A Ga atom (bonded to 4 O at 1.82 to 1.90 Å) in a-InGaZnO₄ at a low density of 5.53 g/cm³ (defect-free, melt-quenched sample 8) was studied in HSE06 on r2SCAN geometries (remark: such values missed their lab check; a learned potential made the glass), where its ⁷¹Ga quadrupolar coupling constant C_Q equals 21.4 MHz.
A Ga atom (bonded to 5 O at 1.87 to 2.16 Å) in a-In–Ga–Zn–O with cation ratio In:Ga:Zn = 3:1:1 (defect-free, melt-quenched sample 4) was studied in r2SCAN with semicore states (remark: such values missed their lab check; a learned potential made the glass), where its ⁷¹Ga quadrupolar coupling constant C_Q equals -15.3 MHz.
A Ga atom (bonded to 4 O; 3.77 Å from the defect) at an O vacancy holding one H (charge -1; as H on metal; the missing O was bonded to 3 Ga; nearest metals Ga at 1.3 Å, Ga at 1.8 Å, Ga at 2.5 Å, Ga at 3.0 Å and Ga at 3.1 Å) in amorphous Ga₂O₃ was studied in r²SCAN (remark: such values missed their lab check; a learned potential made the glass; metals trap two of the electrons, and in HSE06 such forms are almost never as stable as charge +1), where its ⁷¹Ga quadrupolar coupling constant C_Q equals 12.0 MHz and its quadrupolar asymmetry parameter η_Q equals 0.86.
Within LAK on r2SCAN geometries, a Ga atom (with a share of the trapped electrons; neighbours O at 1.90, 2.01 and 2.06 Å; nearest metal Zn at 2.57 Å; 1.47 Å from the defect) at an O vacancy (charge 0; the missing O was bonded to 1 Ga and 2 Zn; nearest metals Ga at 1.5 Å, Zn at 1.6 Å, Zn at 2.0 Å, Ga at 3.1 Å and Zn at 3.6 Å) in amorphous Ga-Zn oxide (Ga:Zn = 1:2) (remark: such values missed their lab check; a learned potential made the glass) is found to have a ⁷¹Ga quadrupolar coupling constant C_Q of -30.9 MHz and a quadrupolar asymmetry parameter η_Q of 0.08.
A Ga atom (bonded to 4 O; 3.44 Å from the defect) at interstitial H (charge +1; as a hydroxyl; nearest metals Ga at 2.3 Å, Ga at 2.4 Å, Ga at 2.5 Å, Ga at 2.5 Å and Ga at 3.1 Å) in amorphous Ga-Zn oxide (Ga:Zn = 5:1) was studied in HSE06 on r2SCAN geometries (remark: such values missed their lab check; a learned potential made the glass), where its ⁷¹Ga quadrupolar coupling constant C_Q equals -15.7 MHz.
Within r²SCAN, a Ga atom (bonded to 5 O at 1.88 to 2.01 Å) in a-In–Ga–Zn–O with cation ratio In:Ga:Zn = 2:1:1 (defect-free, melt-quenched sample 7) (remark: such values missed their lab check; a learned potential made the glass; the sign means little, as η is near 1) is found to have a ⁷¹Ga quadrupolar coupling constant C_Q of -8.6 MHz and a quadrupolar asymmetry parameter η_Q of 0.93.
Within r²SCAN, a Ga atom (bonded to 4 O at 1.84 to 1.87 Å) in a-In–Ga–Zn–O with cation ratio In:Ga:Zn = 1:3:2 (defect-free, melt-quenched sample 1) (remark: such values missed their lab check; a learned potential made the glass; the sign means little, as η is near 1) is found to have a ⁷¹Ga quadrupolar coupling constant C_Q of 17.2 MHz and a quadrupolar asymmetry parameter η_Q of 0.98.
A Ga atom (bonded to 4 O; 3.00 Å from the defect) at an O vacancy holding two H (charge 0; as two H on metals; the missing O was bonded to 1 In and 2 Ga; nearest metals Ga at 1.8 Å, In at 2.1 Å, Ga at 2.5 Å, Zn at 3.3 Å and Ga at 3.4 Å) in a-In–Ga–Zn–O with cation ratio In:Ga:Zn = 2:3:1 was studied in HSE06 on r2SCAN geometries (remark: such values missed their lab check; a learned potential made the glass), where its ⁷¹Ga quadrupolar coupling constant C_Q equals -23.0 MHz.